{"formula": "barium yttrium oxide Ba3Y2O6", "sg": "Pbam, no. 55", "xc": "r2SCAN", "shear modulus μ [GPa]": 36.5, "modulus of elasticity [GPa]": 95.3, "Poisson's ratio": 0.31, "crystallographic density Dx [g/cm^3]": 5.78, "inverse volume compressibility [GPa]": 80.0, "universal elastic anisotropy index": 0.68}
{"formula": "Cs3Ta2S11", "sg": "P21/c", "xc": "r²SCAN+rVV10", "electron density-of-states effective mass [mₑ]": 7.7, "conduction-band effective DOS at 300 K [cm⁻³]": 5.4e+20, "splitting between the lowest and second-lowest conduction bands [eV]": 0.00, "hole effective mass [mₑ]": 8.5, "valence-band density-of-states effective mass [mₑ]": 5.0, "Nv at 300 K [cm⁻³]": 2.8e+20}
{"formula": "GdYO2Br2", "sg": "P4mm, no. 99", "xc": "HSE06", "calculated smallest direct gap [eV]": 5.59}
{"formula": "yttrium copper antimonide Y2Cu2Sb", "sg": "P4/mbm, no. 127", "xc": "r2SCAN", "V/N [Å³ per atom]": 21.1}